First-principles data

- a regular Ge-Ge bond with added 2 H near the interface of GeO2 on Ge(001) (model 2), 0.0 Å into the Ge from interface 1: r²SCAN (remark: one site in one model; the defect moves or rebonds away from this site; not checked against measurements) passivation reaction energy (negative if exothermic) exchanging atoms with H2 molecules (Fermi level at mid-gap of Ge) -0.19 eV
- a regular Si-Si bond with added 2 H near the interface of SiO2 on relaxed Si0.25Ge0.75(001), 0.7 Å into the Si0.25Ge0.75 from interface 2: r²SCAN (remark: one site in one model; not checked against measurements) passivation reaction energy (negative if exothermic) exchanging atoms with H2 molecules (Fermi level at mid-gap of Si0.25Ge0.75) -0.12 eV
- near-interface N_O plus H in an a-Al2O3/a-InGa3Zn2O8 stack, 0.2 Å into the amorphous InGa3Zn2O8 from interface 1: HISS (remark: one site in one model; includes a wider rearrangement of the stack; an unsure charge correction; the passivant doesn't stay bonded at the defect; its depth differs with its charge; not checked against measurements) passivation reaction energy (negative if exothermic) exchanging atoms with H2 molecules (Fermi level at mid-gap of amorphous InGa3Zn2O8) -2.49 eV
- Si vacancy with added 2 H near the interface of HfO2/SiO2 on Si0.75Ge0.25(001) strained to Si, 3.1 Å into the Si0.75Ge0.25 from interface 1, the upper (001) face of Si0.75Ge0.25 against SiO2: HSE (remark: one site in one model; the defect moves or rebonds away from this site; not checked against measurements) passivation reaction energy (negative if exothermic) exchanging atoms with H2 molecules (Fermi level at mid-gap of Si0.75Ge0.25) -1.66 eV
- Si vacancy with added 3 H near the interface of pseudomorphic Si0.75Ge0.25 on Si(001), 3.4 Å into the Si0.75Ge0.25 from interface 1: HISS (remark: one site in one model; a nearby site is lower; a lower state of another sort isn't counted; not checked against measurements) passivation reaction energy (negative if exothermic) exchanging atoms with H2 molecules (Fermi level at mid-gap of Si0.75Ge0.25) -2.70 eV
- near-interface N_O plus H in an a-HfO2/a-InGaZn4O7 stack, 2.7 Å into the amorphous InGaZn4O7 from interface 1: HISS (remark: one site in one model; includes a wider rearrangement of the stack; an unsure charge correction; its depth differs with its charge; the passivant doesn't stay bonded at the defect; not checked against measurements) passivation reaction energy (negative if exothermic) exchanging atoms with H2 molecules (Fermi level at mid-gap of amorphous InGaZn4O7) -2.49 eV
- near-interface C_O plus H in an a-SiO2/a-InGaZnO4 stack, 4.0 Å into the amorphous InGaZnO4 from interface 1: HISS (remark: one site in one model; includes a wider rearrangement of the stack; an unsure charge correction; the passivant doesn't stay bonded at the defect; not checked against measurements) passivation reaction energy (negative if exothermic) exchanging atoms with H2 molecules (Fermi level at mid-gap of amorphous InGaZnO4) -2.12 eV
- V_O + 2 H near the a-Hf0.5Zr0.5O2/a-SiO2 interface, 1.2 Å into the amorphous Hf0.5Zr0.5O2 from interface 1: HISS (remark: one site in one model; a nearby site is lower; a lower state of another sort isn't counted; a lower structure may be missing; the passivant doesn't stay bonded at the defect; its depth differs with its charge; not checked against measurements) passivation reaction energy (negative if exothermic) exchanging atoms with H2 molecules (Fermi level at mid-gap of amorphous Hf0.5Zr0.5O2) -0.56 eV
- an O vacancy with added 2 H near the interface of orthorhombic Hf0.5Zr0.5O2(100) on amorphous Al2O3, 0.0 Å into the amorphous Al2O3 from interface 1: r²SCAN (remark: one site in one model; a lower structure may be missing; not checked against measurements) passivation reaction energy (negative if exothermic) exchanging atoms with H2 molecules (Fermi level at mid-gap of orthorhombic Hf0.5Zr0.5O2) -0.40 eV
- a Si vacancy with added 2 H near the interface of SiO2 on Si0.75Ge0.25(001) strained to Si, 0.9 Å into the Si0.75Ge0.25 from interface 1: r²SCAN (remark: one site in one model; the defect moves or rebonds away from this site; includes a wider rearrangement of the stack; not checked against measurements) passivation reaction energy (negative if exothermic) exchanging atoms with H2 molecules (Fermi level at mid-gap of Si0.75Ge0.25) -0.96 eV
- C vacancy with added 3 H near the interface of nitrided SiO2 on the polar faces of 4H-SiC, 3.8 Å into the 4H-SiC from interface 1, the Si face, (0001), of 4H-SiC against nitrided SiO2: HISS (remark: one site in one model; not checked against measurements) passivation reaction energy (negative if exothermic) exchanging atoms with H2 molecules (Fermi level at mid-gap of 4H-SiC) -0.88 eV
- oxygen-vacancy–hydrogen complex near the interface of an amorphous HfO2 film on amorphous SiO2, 1.5 Å into the amorphous SiO2 from interface 1: r²SCAN (remark: one site in one model; not checked against measurements) passivation reaction energy (negative if exothermic) exchanging atoms with H2 molecules (Fermi level at mid-gap of amorphous HfO2) -0.89 eV
- oxygen-vacancy–hydrogen complex near the interface of an amorphous La2O3 film on amorphous SiO2, 1.8 Å into the amorphous La2O3 from interface 1: HISS (remark: one site in one model; the defect moves or rebonds away from this site; a lower structure may be missing; the passivant doesn't stay bonded at the defect; includes a wider rearrangement of the stack; an unsure charge correction; not checked against measurements) passivation reaction energy (negative if exothermic) exchanging atoms with H2 molecules (Fermi level at mid-gap of amorphous La2O3) -0.97 eV
- S on N's site with added H near the interface of Al2O3 on GaN(0001), 4.1 Å into the GaN from interface 1, the Ga face, (0001), of GaN against Al2O3: HSE (remark: one site in one model; its depth differs with its charge; not checked against measurements) passivation reaction energy (negative if exothermic) exchanging atoms with H2 molecules (Fermi level at mid-gap of GaN) 0.29 eV
- an O vacancy with added H near the interface of SiO2 on Si(001), 0.5 Å into the amorphous SiO2 from interface 1: HISS (remark: one site in one model; not checked against measurements) passivation reaction energy (negative if exothermic) exchanging atoms with H2 molecules (Fermi level at mid-gap of Si) 0.67 eV
- N on Si's site with added H near the interface of Si2N2O on Si(001), 3.9 Å into the Si from interface 1: HSE (remark: one site in one model; an unsure charge correction; not checked against measurements) passivation reaction energy (negative if exothermic) exchanging atoms with H2 molecules (Fermi level at mid-gap of Si) -2.01 eV
- an O vacancy with added H near the interface of amorphous Al2O3 on monolayer MoS2, 1.5 Å into the amorphous Al2O3 from interface 1: HSE06+D3(BJ) (remark: one site in one model; includes a wider rearrangement of the stack; a lower structure may be missing; the passivant doesn't stay bonded at the defect; an unsure charge correction; its depth differs with its charge; not checked against measurements) passivation reaction energy (negative if exothermic) exchanging atoms with H2 molecules (Fermi level at mid-gap of monolayer MoS2) -0.94 eV
- N on Ge's site with added H near the interface of pseudomorphic Si0.5Ge0.5 on Si(001), 3.1 Å into the Si0.5Ge0.5 from interface 1: r²SCAN (remark: one site in one model; the passivant doesn't stay bonded at the defect; not checked against measurements) passivation reaction energy (negative if exothermic) exchanging atoms with H2 molecules (Fermi level at mid-gap of Si0.5Ge0.5) -0.21 eV
- an O vacancy with added H near the interface of amorphous Al2O3 on β-Ga2O3(-201), 5.0 Å into the amorphous Al2O3 from interface 1: HISS (remark: one site in one model; a lower structure may be missing; the passivant doesn't stay bonded at the defect; not checked against measurements) passivation reaction energy (negative if exothermic) exchanging atoms with H2 molecules (Fermi level at mid-gap of β-Ga2O3) -0.93 eV
- Si vacancy plus 4 H atoms near the interface of HfSiO4 on an Si(001) substrate, 3.1 Å into the Si from interface 1, the upper (001) face of Si against HfSiO4: HSE (remark: one site in one model; includes a wider rearrangement of the stack; the defect moves or rebonds away from this site; not checked against measurements) passivation reaction energy (negative if exothermic) exchanging atoms with H2 molecules (Fermi level at mid-gap of Si) -1.46 eV
- complex of one oxygen vacancy and 2 hydrogen atoms near the interface of SiO2 on GaN(1-100), 0.7 Å into the amorphous SiO2 from interface 1: HISS (remark: one site in one model; includes a wider rearrangement of the stack; not checked against measurements) passivation reaction energy (negative if exothermic) exchanging atoms with H2 molecules (Fermi level at mid-gap of GaN) -1.20 eV
- near-interface O vacancy complexed with 2 H atoms at Si4O5N2/Si(001), 0.6 Å into the amorphous Si4O5N2 from interface 1: HSE (remark: one site in one model; not checked against measurements) passivation reaction energy (negative if exothermic) exchanging atoms with H2 molecules (Fermi level at mid-gap of Si) -1.77 eV